r2SCAN+U run on OsFeO4 (space group No. 109) finished: net spin moment = 0.00 Bohr magnetons per atom
DFT-PBE run on H2SiB2O4 (space group No. 122) finished: net spin moment = 0.00 Bohr magnetons per atom
DFT-r2SCAN run on RhRuLaAs2 (space group No. 119) finished: net spin moment = 0.00 Bohr magnetons per atom
DFT-r2SCAN run on lithium metaarsenate (space group No. 161) finished: net spin moment = 0.00 Bohr magnetons per atom
DFT (LDA) run on Ni2LiSi (space group No. 225) finished: net spin moment = 0.00 Bohr magnetons per atom
DFT-r2SCAN run on CdLi4N2 (space group No. 71) finished: net spin moment = 0.00 Bohr magnetons per atom
DFT-r2SCAN run on Os2MnO6 (space group No. 150) finished: net spin moment = 0.11 Bohr magnetons per atom
DFT-r2SCAN run on TiNbMn2Ga (space group I4mm) (remark: the magnetic order is undecided) finished: net spin moment = 0.52 Bohr magnetons per atom
DFT-r2SCAN run on PtNiTa (space group No. 51) finished: net spin moment = 0.00 Bohr magnetons per atom
r2SCAN+rVV10 run on Na(HF)2F·H2O (space group No. 2) finished: net spin moment = 0.00 Bohr magnetons per atom
DFT-PBEsol run on silver bismuth ditelluride (space group No. 156) finished: net spin moment = 0.00 Bohr magnetons per atom
DFT-PBE run on NiBaSb2 (space group No. 66) finished: net spin moment = 0.00 Bohr magnetons per atom